First-principles data

r²SCAN+rVV10 gives Zn$_{2}$TeSe (P$\bar{4}$m2, tetragonal) a bulk modulus B$_{0}$ of 59 GPa.
r2SCAN meta-GGA gives Ba3Tm2Lu2O9 (R3) a bulk modulus B$_{0}$ of 121 GPa.
r2SCAN meta-GGA gives MgCdSi2As4 (I-4) a bulk modulus B$_{0}$ of 67 GPa.
r2SCAN meta-GGA gives Cu$_{2}$Be$_{13}$Te$_{14}$ (Pm, monoclinic) a bulk modulus B$_{0}$ of 59 GPa.
r²SCAN+rVV10 gives YSbTe (P4/nmm, tetragonal) a bulk modulus B$_{0}$ of 67 GPa.
r2SCAN meta-GGA predicts that Cu$_{2}$SiTe$_{2}$Se (Cmc2$_{1}$, orthorhombic) has a bulk modulus B$_{0}$ of 61 GPa.
r2SCAN meta-GGA gives MgNi3O6 (Cmmm) a bulk modulus B$_{0}$ of 222 GPa.
r²SCAN+U predicts that V$_{2}$WO$_{8}$ (P2$_{1}$/c, monoclinic) has a bulk modulus B$_{0}$ of 41 GPa.